DFT results

In4O4I3Br (space group #8) | r²SCAN+D3(BJ) | electron effective mass: 0.22 mₑ
Pt2CuAl (space group #47) | DFT-LDA | volume: 13.3 Å³/atom
2H-GaCuO2 (space group #194) | GGA-PBEsol | enthalpy of formation: -1.41 eV/atom
ZnInGaSe3Te (space group #1) | GGA-PBEsol | aggregate shear-wave velocity V_S: 1.915 km/s | θ_D^el: 211.8 K
ZrB (space group Cmcm) | GGA-PBEsol | DOS near E_F (about ±0.4 eV): 0.662 states/eV per atom | Γ-point frequency of the computational cell's topmost phonon branch: 647.8 cm⁻¹
Li2ZrO3 (space group #65) | GGA-PBEsol (remark: without LO-TO splitting) | highest optical phonon frequency at Γ: 630 cm⁻¹
Cu3AuAg (space group #15) | GGA-PBEsol | DOS near E_F (about ±0.4 eV): 0.283 states/eV per atom | Voigt–Reuss–Hill shear modulus: 37.99 GPa | VRH Young's modulus: 105.4 GPa | Γ-point frequency of the computational cell's topmost phonon branch: 233.8 cm⁻¹ | Voigt-Reuss-Hill Poisson ratio ν_VRH: 0.387 | polycrystalline longitudinal sound velocity: 4.142 km/s
Cs5CuO2Te (space group #123) | HSE | computed electronic band gap: 1.91 eV
HfSe5 (space group #63) | SCAN+rVV10 | volume: 25.8 Å³/atom
CoNi3Ag2 (space group #10) | r²SCAN | crystal density: 9.634 g/cc | average nearest-neighbour interatomic distance: 2.469 Å | a: 4.383 Å | lattice parameter b: 2.731 Å | lattice parameter c: 6.576 Å | conventional unit-cell parameter β: 99.33 degrees
MgAl2SnO6 (space group #146) | GGA-PBEsol | volume: 9.8 Å³/atom
ordered Cd0.5Mg0.5Se (space group #26) | PET-OMAD-S (machine-learned potential) (remark: without LO-TO splitting) | highest optical phonon frequency at Γ: 280 cm⁻¹